Calculated properties

| Compound | Symmetry | System | Method | Remark | Ionization energy [eV] | experiment |
|---|---|---|---|---|---|---|
| InAlP2 | P-4m2, #115 | (100) surface plane, 18.0 Å slab | LDA | - | 5.43 | - |
| Ga2TeSe | - | 2D sheet | PBEsol | doubtful | 5.10 | - |
| β-SiC | - | (110) surface plane, 6.2 Å film with H-terminated surfaces | r2SCAN | - | 5.36 | - |
| ScAlN2 | - | (11-20) surface slab, approximately 9 Å thick, {110} in cubic notation | r2SCAN | - | 3.93 | - |
| Ga4AlP5 | I-4m2, #119 | (100) surface plane, 5.8 Å slab | RPBE | - | 5.26 | - |
| zincblende AlN | - | (110) surface plane, 6.2 Å slab | HSE06@PBE | - | 6.64 | AlN (P63mc): ionisation energy 9.5 eV (air-exposed epitaxial film, unchanged after sputter and anneal, synchrotron ARUPS) |
| Ga3As2Sb | Imm2, #44 | (100) surface plane, 4.1 Å slab | HSE06@PBE | - | 5.41 | - |
| HfSn4S10 | C2/m | sheet, 2 layers | HSE06 | doubtful: the k-mesh, or the interpolation on it, may be too coarse | 7.29 | - |